Calculated properties

With r2SCAN, we obtain for a Zn atom (neighbours O at 1.94, 1.98, 2.03 and 2.05 Å; nearest metal Zn at 2.97 Å) in amorphous In-Zn oxide (In:Zn = 1:2) (defect-free, quenched sample 5) (remark: not checked against measurements; a learned potential made the glass) an initial-state Zn 1s core-level shift (CLS) from the mean Zn binding energy in the defect-free film of 0.15 eV.

With r2SCAN, we obtain for a Zn atom (with a share of the trapped electrons; neighbours O at 1.90, 1.99 and 2.29 Å; nearest metal Zn at 2.40 Å; 1.69 Å from the defect) at an O vacancy (charge 0; the missing O was bonded to 1 Ga and 3 Zn; nearest metals Zn at 1.7 Å, Zn at 1.8 Å, Zn at 1.9 Å, Ga at 3.0 Å and Zn at 3.2 Å) in amorphous Ga-Zn mixed oxide with a molar Ga-to-Zn ratio of 1:2 (remark: not checked against measurements; a learned potential made the glass; includes a lasting rearrangement of the glass; with the core hole its sign may differ) an initial-state Zn 1s core-level shift (CLS) from the mean Zn binding energy in the defect-free film of 0.64 eV and a change in the atom's initial-state Zn 1s binding energy on introducing the defect of 0.34 eV.